First-principles data

BaUO4 (space group Pbcm), neutral F interstitial, 24-atom cell; DFT-PBEsol; displacement d_max of the most displaced host atom: 1.041 Å
Mo2RhPt (space group P4/mmm), neutral B in an interstitial position, 32-atom simulation cell; DFT-r2SCAN; displacement d_max of the most displaced host atom: 0.121 Å
LaZr2NbO8 (space group C2), neutral O vacancy (3-fold site), 24-atom cell; DFT-r2SCAN; displacement d_max of the most displaced host atom: 0.980 Å
Hf7ZrN6 (space group Pm), neutral O interstitial, 28-atom cell; DFT-r2SCAN; displacement d_max of the most displaced host atom: 0.096 Å
Y7Pt3 (space group P63mc), neutral H in an interstitial position, 40-atom simulation cell; DFT-r2SCAN; displacement d_max of the most displaced host atom: 0.242 Å
NaSeAsS (space group Cc), neutral O in an interstitial position, 32-atom simulation cell; DFT-HSE06; displacement d_max of the most displaced host atom: 0.509 Å
La2Y3ScTe6 (space group P-1), neutral La self-interstitial, 36-atom simulation cell; DFT-r2SCAN; displacement d_max of the most displaced host atom: 2.456 Å
Ga6AlAsSb6 (space group R3m), neutral O interstitial, 42-atom cell; DFT-r2SCAN; displacement d_max of the most displaced host atom: 0.651 Å
Mg2Au4AgAl (space group R-3m), neutral vacancy on the Mg sublattice, 32-atom simulation cell; DFT-r2SCAN; displacement d_max of the most displaced host atom: 0.449 Å
Ca2Ag (space group I4/mcm), neutral O in an interstitial position, 24-atom simulation cell; DFT-r2SCAN; displacement d_max of the most displaced host atom: 0.245 Å
MgYSc2O (space group P4/mmm), neutral Sc self-interstitial, 30-atom simulation cell; DFT-r2SCAN; displacement d_max of the most displaced host atom: 1.154 Å
Al6As5Sb (space group R3), neutral Sb self-interstitial, 48-atom simulation cell; DFT-HSE06; displacement d_max of the most displaced host atom: 1.413 Å
Na4TiO4 (sodium orthotitanate) (space group P-1), neutral vacancy on the O sublattice (site 2 of 4), 36-atom simulation cell; DFT-r2SCAN; displacement d_max of the most displaced host atom: 0.154 Å
Mg6Ag5Sn (space group C2/m), neutral Ag vacancy (site 3 of 3), 24-atom cell; DFT-r2SCAN; displacement d_max of the most displaced host atom: 0.077 Å
CaNiRuGe2 (space group I-4m2), neutral N interstitial, 25-atom cell; DFT-r2SCAN; displacement d_max of the most displaced host atom: 0.479 Å
Cd3InAlO6 (space group R3m), neutral vacancy on the O sublattice (site 2 of 6), 33-atom simulation cell; DFT-r2SCAN; displacement d_max of the most displaced host atom: 0.303 Å
Mg4Au2Ag3 (space group P-3m1), neutral vacancy on the Ag sublattice (14-fold site), 36-atom simulation cell; DFT-r2SCAN; displacement d_max of the most displaced host atom: 0.339 Å
MnCr2GeSe6 (space group R3), neutral Xe in an interstitial position, 30-atom simulation cell; DFT-r2SCAN; displacement d_max of the most displaced host atom: 1.815 Å
Zr6RuTe2 (space group P31m), neutral Ru-on-Zr antisite (14-fold site), 27-atom cell; DFT-r2SCAN; displacement d_max of the most displaced host atom: 0.289 Å
TaNb2MoS8 (space group P-6m2), neutral Nb self-interstitial, 48-atom simulation cell; r2SCAN+D3(BJ); displacement d_max of the most displaced host atom: 0.134 Å
InGa5P5As (space group Cm), neutral As self-interstitial, 36-atom simulation cell; DFT-r2SCAN; displacement d_max of the most displaced host atom: 0.639 Å
Sr2MgPoO6 (space group C2/m), neutral vacancy on the O sublattice (3-fold site), 30-atom simulation cell; DFT-r2SCAN; displacement d_max of the most displaced host atom: 0.260 Å
Zr3TiWSi3 (space group P-6c2), neutral Si self-interstitial, 32-atom simulation cell; DFT-r2SCAN; displacement d_max of the most displaced host atom: 0.135 Å
La2ScZn (space group P4mm), neutral H in an interstitial position, 32-atom simulation cell; DFT-r2SCAN; displacement d_max of the most displaced host atom: 0.135 Å
Ca2ZnSn (space group P4/mmm), neutral Ca self-interstitial, 32-atom simulation cell; DFT-r2SCAN; displacement d_max of the most displaced host atom: 3.025 Å
cubic spinel copper(II) chromite, neutral O self-interstitial, 28-atom simulation cell; DFT-r2SCAN; displacement d_max of the most displaced host atom: 0.725 Å
BaMnS2O8 (space group R-3), neutral Mn self-interstitial, 36-atom simulation cell; DFT-HSE06; displacement d_max of the most displaced host atom: 1.235 Å
FrLiPo (space group P4/nmm), neutral Cu in an interstitial position, 24-atom simulation cell; DFT-r2SCAN; displacement d_max of the most displaced host atom: 0.232 Å
BaSn2Ge2 (space group I4/mmm), neutral C in an interstitial position, 25-atom simulation cell; DFT-r2SCAN; displacement d_max of the most displaced host atom: 0.434 Å
ordered ZnSe0.125Te0.875 (space group Cm), neutral Zn self-interstitial, 32-atom simulation cell; DFT-r2SCAN; displacement d_max of the most displaced host atom: 0.133 Å
Au14ZnIn (space group P4/mmm), neutral B in an interstitial position, 32-atom simulation cell; DFT-r2SCAN; displacement d_max of the most displaced host atom: 0.208 Å
Cs2TaBr6 (space group Fm-3m), neutral Ta self-interstitial, 36-atom simulation cell; DFT-r2SCAN; displacement d_max of the most displaced host atom: 1.130 Å